Computed values

Mg2Au3Ag4 (C2/m, no. 12) by AM05 => density of states within about 0.4 eV of the Fermi level 0.274 states/eV per atom
Ca2Mg3Zn (R-3m) by r2SCAN+SOC => density of states within about 0.4 eV of the Fermi level 0.603 states/eV per atom
Ba2Nb5O9 (P4/mmm, no. 123), carbon atom occupying an oxygen lattice site (C_O) (site 1 of 4), sublattice concentration 1/18 by DFT (r2SCAN) => density of states within about 0.4 eV of the Fermi level 0.253 states/eV per atom
Zr4NbC5 (I4/mmm, no. 139) by DFT (r2SCAN) => density of states within about 0.4 eV of the Fermi level 0.207 states/eV per atom
Ti4GaC3 MAX phase, nitrogen atom occupying a carbon lattice site (N_C) (site 2 of 2), 16.7% N substitution by LAK => density of states within about 0.4 eV of the Fermi level 0.299 states/eV per atom
CaIn2SnTe4 (P2/m, no. 10) by BEEF-vdW => density of states within about 0.4 eV of the Fermi level 0.486 states/eV per atom
Hf4Ta2Al3C3 (C2/c, no. 15) by DFT (LDA) => density of states within about 0.4 eV of the Fermi level 0.335 states/eV per atom
Co2Ag2Cu (R3m, no. 160), neutral cobalt vacancy (V_Co) (next to 6 Ag and 6 Co), supercell of 35 atoms by SOGGA11 => density of states within about 0.4 eV of the Fermi level 1.040 states/eV per atom, spin polarisation near the Fermi level -68.41 %, net spin moment of the cell 21.54 μB, largest spin moment on one atom 1.734 μB
Y2Au (Pnma) by DFT (LDA) => density of states within about 0.4 eV of the Fermi level 0.878 states/eV per atom
cubic BaNbO3 by rev-vdW-DF2 => density of states within about 0.4 eV of the Fermi level 0.248 states/eV per atom
YAgIn5 (P4/mmm, no. 123), aluminum atom occupying an indium lattice site (Al_In) (12-fold site), 3.33% Al substitution by DFT-PBEsol => density of states within about 0.4 eV of the Fermi level 0.410 states/eV per atom
Ba2AgGa4Ge3 (C222), Tl substituting for Ga (site 1 of 3), 1 in 12 by r2SCAN+D3(BJ) => density of states within about 0.4 eV of the Fermi level 0.325 states/eV per atom
V3GaN (Cmcm) by DFT (r2SCAN) => density of states within about 0.4 eV of the Fermi level 0.706 states/eV per atom
CuAl2O4 (Fd-3m) by optB88-vdW => density of states within about 0.4 eV of the Fermi level 0.517 states/eV per atom, spin polarisation near the Fermi level -57.58 %, largest spin moment on one atom 0.577 μB
AsP (P21/m), Pb substituting for As, 1 in 16 by PBEsol+D3(BJ) => density of states within about 0.4 eV of the Fermi level 0.158 states/eV per atom
In2Al2N3P (P3m1, no. 156), neutral phosphorus antisite on the indium site (P_In) (4-fold site), supercell of 32 atoms by hybrid DFT (HSE06) => density of states within about 0.4 eV of the Fermi level 0.040 states/eV per atom